DFT results

ordered ScAl0.5Ga0.5 (Amm2); DFT (r2SCAN) (remark: doubtful: the cell and its end members may not have kept one structure); ΔE_mix vs. Cmcm ScGa and Cmcm ScAl 14.45 meV atom⁻¹
ordered ScAl0.75Ga0.25 (Cm); DFT-PBEsol (remark: doubtful: the cell and its end members may not have kept one structure); ΔE_mix vs. Cmcm ScGa and Cmcm ScAl 6.715 meV atom⁻¹